Q: What does HSE06 give for the (11-20) surface of Hf2PdNi3Al2 (space group P3m1) (10.2 Å film) (remark: doubtful: it includes the strain energy of another functional's geometry)?
A: The surface energy is 2.14 J/m².